DFT results

cubic In3AlP4 in No. 215; RPBE (remark: doubtful: it includes the strain energy of another functional's geometry); energy relative to the composition-weighted average of InP and AlP in their F-43m forms 12.13 meV atom⁻¹
Al3InP4 in P-43m; PET-OMAD-S (machine-learned potential); energy relative to the composition-weighted average of InP and AlP in their F-43m forms 9.761 meV atom⁻¹